DFT results

Within DFT-LDA, polar orthorhombic (Pca21) ZrO2 with La on 6.25% of the cation sites and compensating vacancies on 1.56% of the O sites, with the dopants filling adjacent cation planes in turn, normal to the polar phase's b axis (stress-free, Zr30La2O63 cell, uniform polarization reversal through the tetragonal structure) (remark: the same calculation in r2SCAN+rVV10 missed its lab check; real films switch at far lower fields) is found to have an intrinsic coercive field from the path's steepest slope (forward) of 15.0 MV/cm and an intrinsic coercive field from the path's steepest slope (backward) of 11.6 MV/cm.

A Zn atom (bonded to 4 O at 1.95 to 2.03 Å) in a-InGaZnO4 (low density, 4.75 g/cc) (pristine, quenched model 3) was studied in r2SCAN with semicore states (remark: such values missed their lab check; a learned potential made the glass), where its quadrupole coupling C_Q of ⁶⁷Zn equals 9.7 MHz.

interstitial O in a non-crystalline In-Ga-Zn mixed oxide (In:Ga:Zn = 3:1:1 by moles of metal) (charge -2, as an oxide ion, with O bonded to Ga at 1.87 Å, Zn at 1.96 Å, In at 2.20 Å, In at 2.26 Å) was studied in r2SCAN meta-GGA (remark: a learned potential made the glass), where its highest harmonic wavenumber of the defect's atoms, with the host held equals 613 cm-1 and its Bader charge of that O equals -1.30 e.

the gas-phase reaction MoH6 → MoH5 + H was studied in ωB97M-V//PBE0-D3(BJ) (remark: not checked against measurements), where its bond dissociation enthalpy at 298 K equals 253.9 kJ/mol, its Gibbs energy of reaction at 298 K and 1 bar equals 215 kJ/mol, its Gibbs energy of reaction at 500 K and 1 bar equals 188 kJ/mol and its Gibbs energy of reaction at 700 K and 1 bar equals 159 kJ/mol.

Within scalar-relativistic r2SCAN, the H + Mo system (two neutral atoms in free space) (lowest state found, V(r)/(Z_1Z_2e²/4πε_0r)) (remark: not checked against measurements) is found to have a screening function (0.05 Å apart) of 0.662, a screening function (0.07 Å apart) of 0.580, a screening function (0.1 Å apart) of 0.485, a screening function (0.125 Å apart) of 0.421, a screening function (0.15 Å apart) of 0.367 and a screening function (0.2 Å apart) of 0.285.

Within r2SCAN+rVV10 on rev-vdW-DF2 geometries, an ordered monolayer of the thiol C11H24OS (R-SH → RS* + ½ H2, R = 11-hydroxyundecyl) on bare Ru(0001) (remark: this kind of calculation missed its lab check) is found to have a packing density with the lowest energy per molecule (out of 3.97, 4.54 and 5.29) of 3.97 molecules/nm².

The reaction Ru(CO)3(dmbd·H)* + H2 → RuH(CO)3* + dmbd·H2 on methylated amorphous SiO2 (a model of SiOCH), with 2.8 Si-CH3 and 1.4 OH per nm², carrying the product of O-H* + Ru(dmbd)(CO)3 → O-Ru(CO)3(dmbd·H)* (1.45 nm² cell) was studied in ωB97M-V//r2SCAN+rVV10 (remark: not checked against measurements; a higher saddle may lie on the way; one patch of a glass that a learned potential made; the slab may have a lower form), where its activation barrier (from the adsorbed state) equals 1.07 eV and its transition-state energy (relative to the separated reactants) equals 0.99 eV.

the pre-reaction complex of the gas-phase reaction Al(CH3)3 + HOSiH2OSiH2OH → Al(OSiH2OSiH2OH)(CH3)2 + CH4 (singlet; second reactant: a molecular model of a pair of neighbouring silanols; surface modeled: silica) was studied in r2SCAN-D4//ωB97X-D3(BJ) (remark: not checked against measurements), where its enthalpy at 298 K relative to the separated reactants equals -80.3 kJ/mol.